According to PBEsol on r2SCAN geometries, an Au_{i} center in niobium(IV) carbide [Fm-3m, cubic] (remark: not checked against measurements; the ideal crystal is unstable in this method; it pushes an atom of C off its site) has a solution energy of Au relative to bulk Au of 8.37 eV.
At the r2SCAN meta-GGA level, an extra Mn atom in amorphous Al2O3 (charge +2, Fermi level at mid-gap, mean over cells' lowest sites) (remark: not checked against measurements; a learned potential made the glass; the glass settled further in some cells) shows a solution energy referenced to bulk Mn of -0.16 eV and a solution energy with a gas-phase Mn atom as reference of -3.38 eV.
According to RPBE on rescaled r2SCAN geometries, Br trapped at a vacancy of Al in RuAl [Pm-3m] (Br next to 8 Ru and 6 Al, including the vacancy's formation, Br taken from HBr with release of H2, removed Al referred to the pure element) (remark: not checked against measurements) has an E_sol (no ZPE) of 4.97 eV and a ZPE-corrected solution energy (ZPE from r2SCAN) of 4.97 eV.
According to r2SCAN meta-GGA, the bound Br–vacancy pair, with the vacancy on the Ti site, in AlTiN2 [I41/amd, tetragonal] (Br next to 6 N and 3 Ti and 1 Al, one Al atom moved from its own site to a site of Ti, including the vacancy's formation, Br taken from HBr with release of H2, removed Ti referred to the pure element) (remark: not checked against measurements) has an E_sol (no ZPE) of 10.56 eV and a heat of solution with zero-point correction of 10.58 eV.
According to RPBE on r2SCAN geometries, an Os_{i} center in niobium disilicide [P6222, hexagonal] (remark: not checked against measurements) has a solution energy of Os relative to bulk Os of 2.97 eV.
According to r2SCAN+rVV10 on r2SCAN geometries, an extra Au atom in amorphous SiO2 (charge +3, Fermi level at mid-gap, mean over cells' lowest sites) (remark: not checked against measurements; a learned potential made the glass; charge or spin leaves the guest in some cells; an electronic state is unsure) has a solution energy referenced to bulk Au of 11.09 eV and a solution energy with a gas-phase Au atom as reference of 7.27 eV.
At the PBEsol on r2SCAN geometries level, interstitial Mo in amorphous Y2O3 (+4 charge state, Fermi level at the middle of the gap, averaged over supercells using the most stable site in each) (remark: not checked against measurements; a learned potential made the glass; the glass settled further in some cells; this method may prefer other sites) shows a solution energy referenced to bulk Mo of 0.90 eV and a solution energy with a gas-phase Mo atom as reference of -6.22 eV.
At the optB86b-vdW on r2SCAN geometries level, a Pd_{i} center in ditantalum carbide [P-3m1, trigonal] (remark: not checked against measurements) shows a solution energy of Pd relative to bulk Pd of 5.44 eV.